Computed values

| formula | space group | case | method | remark | result |
|---|---|---|---|---|---|
| PdCuZnAl | P4mm | (110) surface, 12.9 Å film | GGA-PBEsol | doubtful | DOS within ~0.2 eV of EF 0.313 states/eV per atom |
| In2MgSc3 (110) surface | P4/mmm, tetragonal | 10.0 Å film | r²SCAN | - | DOS within ~0.2 eV of EF 0.941 states/eV per atom |
| HgSb2 (110) surface | I41/amd, tetragonal | 6.2 Å film | rMS-RPBEl | doubtful | DOS within ~0.2 eV of EF 0.679 states/eV per atom |
| Cu4Si2Y3 (001) surface | C2/m, monoclinic | 23.0 Å film | HISS | doubtful: the cells may differ in a second way, such as a distortion that only some of them made, so their differences needn't come from the stated change | DOS within ~0.2 eV of EF 0.330 states/eV per atom |
| IrSi2Ti2 (100) surface | P4/mbm, tetragonal | 12.2 Å film | HISS | - | DOS within ~0.2 eV of EF 0.316 states/eV per atom |
| MoTa6 | - | thin film exposing the (10-11) face, about 8 Å thick ({653} on the underlying cubic axes) | GGA-PBEsol | - | DOS within ~0.2 eV of EF 1.143 states/eV per atom |
| Cu4NiRh (110) surface | P4/mmm, tetragonal | 5.4 Å film | r²SCAN | doubtful | DOS within ~0.2 eV of EF 0.780 states/eV per atom |
| LuSn2 | - | (001) film, about 8 Å thick, with Sc for the outermost Lu | LDA | - | DOS within ~0.2 eV of EF 0.554 states/eV per atom |
| AuTiZn2 (110) surface | F-43m, cubic | 11.0 Å film | r2SCAN+SOC | - | DOS within ~0.2 eV of EF 0.422 states/eV per atom |
| La2PtSi2 (010) surface | C2/m, monoclinic | 8.6 Å film | GGA-PBEsol | - | DOS within ~0.2 eV of EF 0.743 states/eV per atom |
| In2PSb (10-10) surface | P-3m1, trigonal | 6.9 Å film | HSE | doubtful | DOS within ~0.2 eV of EF 0.264 states/eV per atom |
| Cu2MnRb2Te4 (001) surface | C2/m, monoclinic | 9.6 Å film | r²SCAN | - | DOS within ~0.2 eV of EF 0.450 states/eV per atom; spin polarization P close to the Fermi level 39.58 %; maximum local spin moment 4.134 Bohr magnetons |
| Au4Ca2MgSr (10-10) surface | R-3m, rhombohedral | 5.7 Å film | r²SCAN | doubtful | DOS within ~0.2 eV of EF 0.599 states/eV per atom |
| CoIr3 (11-20) surface | R-3m, rhombohedral | 6.7 Å film | r²SCAN | - | DOS within ~0.2 eV of EF 1.012 states/eV per atom; spin polarization P close to the Fermi level -8.76 %; maximum local spin moment 2.158 Bohr magnetons |
| CaRuSn (100) surface | P4/nmm, tetragonal | 13.5 Å film | r2SCAN+rVV10 | - | DOS within ~0.2 eV of EF 0.523 states/eV per atom |
| AsBaSb | P3m1, trigonal | - | rev-vdW-DF2 | - | DOS within ~0.2 eV of EF 0.182 states/eV per atom; mean carrier speed at the Fermi energy 6.284 10⁵ m/s |
| AsRhSc (10-10) surface | P-62m, hexagonal | 17.0 Å film | HSE | - | DOS within ~0.2 eV of EF 0.499 states/eV per atom |
| Al2HfPd4Ti (11-20) surface | P-6m2, hexagonal | 10.6 Å film | vdW-DF3-opt1 | - | DOS within ~0.2 eV of EF 0.775 states/eV per atom |
| InS2Te (10-10) surface | R-3m, rhombohedral | 4.4 Å film | HSE | doubtful | DOS within ~0.2 eV of EF 0.232 states/eV per atom |
| Al8In (001) surface | I4/mmm, tetragonal | 8.0 Å film | r²SCAN | doubtful | DOS within ~0.2 eV of EF 0.461 states/eV per atom |
| CaO3Ru | - | thin film exposing the (001) face, about 8 Å thick, with Se for the outermost O | HSE | - | DOS within ~0.2 eV of EF 0.107 states/eV per atom; spin polarization P close to the Fermi level -100 %; maximum local spin moment 1.022 Bohr magnetons |
| AsBiHg (11-20) surface | R3m, rhombohedral | 4.0 Å film | r²SCAN | doubtful | DOS within ~0.2 eV of EF 0.480 states/eV per atom |
| In5NiRh4 (110) surface | P4/mmm, tetragonal | 6.6 Å film | r2SCAN+rVV10 | doubtful | DOS within ~0.2 eV of EF 0.507 states/eV per atom |
| ScTi2Zn6 (10-10) surface | P6/mmm, hexagonal | 12.7 Å film | r2SCAN+rVV10 | - | DOS within ~0.2 eV of EF 0.926 states/eV per atom |
| MoSiTi (10-10) surface | P-62m, hexagonal | 11.9 Å film | HSE | - | DOS within ~0.2 eV of EF 0.500 states/eV per atom |
| Co2Ge (001) surface | P4/nmm, tetragonal | 5.8 Å film | HSE | - | DOS within ~0.2 eV of EF 0.309 states/eV per atom; spin polarization P close to the Fermi level 27.50 %; maximum local spin moment 1.803 Bohr magnetons |
| BS5Y6 (010) surface | C2/m, monoclinic | 11.6 Å film | GGA-PBEsol | - | DOS within ~0.2 eV of EF 0.445 states/eV per atom |
| 1T-NbTe2 | P-3m1 | - | r2SCAN+D3(BJ) | - | DOS within ~0.2 eV of EF 0.616 states/eV per atom; mean carrier speed at the Fermi energy 4.637 10⁵ m/s |
| FePdSb4 | P21/c | (001) surface, 12.8 Å film | r²SCAN | - | DOS within ~0.2 eV of EF 0.484 states/eV per atom |
| La2MgP2 | - | thin film exposing the (100) face, about 12 Å thick (on the ordered crystal's own axes) | GGA-PBEsol | - | DOS within ~0.2 eV of EF 0.460 states/eV per atom |
| Al3CoSn2Y3 | P-62m, hexagonal | - | HSE | - | DOS within ~0.2 eV of EF 0.216 states/eV per atom |
| C2WY (110) surface | Pnma, orthorhombic | 4.3 Å film | HSE | - | DOS within ~0.2 eV of EF 0.186 states/eV per atom |